Calculated properties

| Crystal | Case | Functional | Remark | Vibrational frequency in the harmonic approximation [1/cm] |
|---|---|---|---|---|
| cubic Y2O3 | N-Si pair (N_O–Si_Y), charge 0, C1 symmetry, local vibrational mode: the 3rd highest of 4 | RPBE at r²SCAN's lattice | its lab check passed, but had no case like this | 682 |